compound & theory & result \\
\hline
dissociation of adsorbed CH$_{3}$C(C)CHC(C)CH into adsorbed CH$_{3}$C(C)CHC(C)C and H on Ru(0001) & rev-vdW-DF2 & stretched C-H bond length in the TS geometry (bond breaking) 1.66 Å; ν$_{imag}$ of the transition state (magnitude, slab frozen) 837 1/cm; Q$_{ads}$^TS (Bader, net) -1.44 e; zero-point energy correction to the forward activation energy -0.14 eV \\
formation of cyclo[CCCH$_{2}$CH$_{2}$CH(O)CHCH$_{2}$CH$_{2}$]* and H* from cyclo[CCH$_{2}$CH$_{2}$CHCH(O)CH$_{2}$CH$_{2}$CH]* on the Ir(211) facet & rev-vdW-DF2 & stretched C-H bond length in the TS geometry (bond breaking) 1.46 Å; ν$_{imag}$ of the transition state (magnitude, slab frozen) 656 1/cm; Q$_{ads}$^TS (Bader, net) -0.61 e; zero-point energy correction to the forward activation energy -0.13 eV \\
dissociation of adsorbed CH$_{3}$CH$_{2}$CH$_{2}$CH$_{3}$ into adsorbed CH$_{3}$CH$_{2}$CH$_{2}$CH$_{2}$ and H on Rh(111) & rev-vdW-DF2 & stretched C-H bond length in the TS geometry (bond breaking) 1.56 Å; ν$_{imag}$ of the transition state (magnitude, slab frozen) 912 1/cm; Q$_{ads}$^TS (Bader, net) 0.01 e; zero-point energy correction to the forward activation energy -0.14 eV \\
the reaction Mo(CH2CHCH2)Cp(CO)2* + O* → Mo(cyclo[CCHCHCHCH])(CH2CHCH2)(CO)2* + OH* on Mo(111) & rev-vdW-DF2 & stretched C-H bond length in the TS geometry (bond breaking) 1.45 Å; transition-state H–O distance for the bond being formed 1.26 Å; ν$_{imag}$ of the transition state (magnitude, slab frozen) 1450 1/cm; Q$_{ads}$^TS (Bader, net) -3.46 e; zero-point energy correction to the forward activation energy -0.10 eV \\